Compound & Symmetry & Case & Method & Mean electron mass [electron masses] \\
\hline
ordered Cd$_{0.75}$Zn$_{0.25}$Se & Pc & - & DFT-LDA & 0.04 \\
Ge$_{2}$SiN$_{4}$ & Pm & uniaxially strained by -1% along [010] & DFT-LDA & 0.36 \\